DFT results

- SrCd2H6 (P-31m): r2SCAN orientationally averaged electronic relative permittivity εr,∞ 4.593, long-wavelength index of refraction (isotropic average) 2.143
- Zn3CdTe4 (Amm2): r2SCAN orientationally averaged electronic relative permittivity εr,∞ 7.271, long-wavelength index of refraction (isotropic average) 2.696
- NaLiSrSe2 (P3m1): r2SCAN orientationally averaged electronic relative permittivity εr,∞ 4.153, long-wavelength index of refraction (isotropic average) 2.038, ne − no -0.013
- RbCsAg2Au2P2 (C2): r2SCAN (remark: doubtful) orientationally averaged electronic relative permittivity εr,∞ 7.963, long-wavelength index of refraction (isotropic average) 2.822
- monoclinic Cs4AuIBrCl (P2/m): PBEsol orientationally averaged electronic relative permittivity εr,∞ 2.966, long-wavelength index of refraction (isotropic average) 1.722
- CsAlTe2 (C2/c): GAM orientationally averaged electronic relative permittivity εr,∞ 4.719, long-wavelength index of refraction (isotropic average) 2.172
- monoclinic TlSeO3F (P21/m): PBEsol orientationally averaged electronic relative permittivity εr,∞ 4.193, long-wavelength index of refraction (isotropic average) 2.048
- hexagonal LiSrSb (P63/mmc): PBEsol (remark: doubtful) orientationally averaged electronic relative permittivity εr,∞ 10.39, long-wavelength index of refraction (isotropic average) 3.224
- rhombohedral Cd3Zn2Te5 (R3m): PBEsol (remark: doubtful) orientationally averaged electronic relative permittivity εr,∞ 9.162, average κL at room temperature 4.034 W m-1 K-1, basal-plane (⊥ c) lattice thermal conductivity at room temperature 4.295 W m-1 K-1, κL,c(300 K) 3.512 W m-1 K-1, average κL at room temperature (isotopically pure) 4.104 W m-1 K-1, long-wavelength index of refraction (isotropic average) 3.027
- monoclinic Cs4HFBr2 (P2/m): EV93 orientationally averaged electronic relative permittivity εr,∞ 2.530, long-wavelength index of refraction (isotropic average) 1.591
- BeInAlSe4 (I-4): PBEsol orientationally averaged electronic relative permittivity εr,∞ 7.130, long-wavelength index of refraction (isotropic average) 2.670
- MgZn5Se6 (P3m1), on the lattice of MgZn5S6: PBEsol orientationally averaged electronic relative permittivity εr,∞ 6.759, long-wavelength index of refraction (isotropic average) 2.600, ne − no -0.018
- tetragonal BeNaAgSiSe4 (I-4): r2SCAN+D3(BJ) orientationally averaged electronic relative permittivity εr,∞ 5.894, long-wavelength index of refraction (isotropic average) 2.428, ne − no -0.126
- orthorhombic BeCd3Te2Se2 (Cmm2): PBEsol (remark: doubtful) orientationally averaged electronic relative permittivity εr,∞ 8.177, long-wavelength index of refraction (isotropic average) 2.860
- trigonal SrNiTeO6 (P312), (0001) biaxial strain, ε = +2.4%: PBEsol (remark: doubtful) orientationally averaged electronic relative permittivity εr,∞ 5.715, long-wavelength index of refraction (isotropic average) 2.390
- double perovskite Ba2ScNbO6 (Fm-3m): LDA orientationally averaged electronic relative permittivity εr,∞ 5.311, long-wavelength index of refraction (isotropic average) 2.304, ne − no 0.000
- tetragonal Fr2LuAgI5Br (I4mm): PBEsol orientationally averaged electronic relative permittivity εr,∞ 4.573, long-wavelength index of refraction (isotropic average) 2.138, ne − no -0.057
- Rb4H2O2BrCl (Pm): r2SCAN+D3(BJ)-ATM orientationally averaged electronic relative permittivity εr,∞ 2.390, long-wavelength index of refraction (isotropic average) 1.546
- trigonal Mg2Cd4S3Se3 (P3m1), +2% biaxial (0001) strain at constant perpendicular cell length: r2SCAN+D3(BJ)-ATM orientationally averaged electronic relative permittivity εr,∞ 5.198, long-wavelength index of refraction (isotropic average) 2.280
- monoclinic Zn2HfSnO6 (P21/c): PBEsol orientationally averaged electronic relative permittivity εr,∞ 4.997, long-wavelength index of refraction (isotropic average) 2.235
- tetragonal MgHg2ZnS4 (I-42m): PBEsol (remark: doubtful) orientationally averaged electronic relative permittivity εr,∞ 7.299, long-wavelength index of refraction (isotropic average) 2.702
- monoclinic Ac4N2O3 (C2/m): r2SCAN orientationally averaged electronic relative permittivity εr,∞ 5.115, long-wavelength index of refraction (isotropic average) 2.262
- orthorhombic Zn5S3SeTe (Imm2): PBEsol (remark: doubtful) orientationally averaged electronic relative permittivity εr,∞ 7.056, average κL at room temperature 11.27 W m-1 K-1, average κL at room temperature (isotopically pure) 11.76 W m-1 K-1, long-wavelength index of refraction (isotropic average) 2.656
- Ag2Pb2BrCl5 (Cm): r2SCAN orientationally averaged electronic relative permittivity εr,∞ 3.561, long-wavelength index of refraction (isotropic average) 1.887
- tetragonal FrTl2NbS4 (I-42m): r2SCAN+D3(BJ)-ATM orientationally averaged electronic relative permittivity εr,∞ 5.168, long-wavelength index of refraction (isotropic average) 2.273, ne − no -0.327
- triclinic AlPOTeSe2 (P1): LDA orientationally averaged electronic relative permittivity εr,∞ 6.306, long-wavelength index of refraction (isotropic average) 2.511
- FrNa2AsSe4 (I-42m), on the lattice of FrNa2AsS4: PBEsol (remark: doubtful) orientationally averaged electronic relative permittivity εr,∞ 5.207, long-wavelength index of refraction (isotropic average) 2.282
- monoclinic SrZn2Cl4F2 (C2/m): PBEsol orientationally averaged electronic relative permittivity εr,∞ 3.050, long-wavelength index of refraction (isotropic average) 1.746
- monoclinic BaSr5Se3Te3 (Cm): r2SCAN orientationally averaged electronic relative permittivity εr,∞ 5.073, long-wavelength index of refraction (isotropic average) 2.252
- ZrGe2O6 (P-31m), +6.75% shear strain between [11-20] and [0001]: LDA orientationally averaged electronic relative permittivity εr,∞ 4.619, long-wavelength index of refraction (isotropic average) 2.149
- orthorhombic PbF4 (Fdd2), keeping the ZrF4 lattice: EV93 orientationally averaged electronic relative permittivity εr,∞ 2.777, long-wavelength index of refraction (isotropic average) 1.667
- trigonal In2GaAl3As6 (P31m): PBEsol (remark: doubtful) orientationally averaged electronic relative permittivity εr,∞ 11.42, long-wavelength index of refraction (isotropic average) 3.379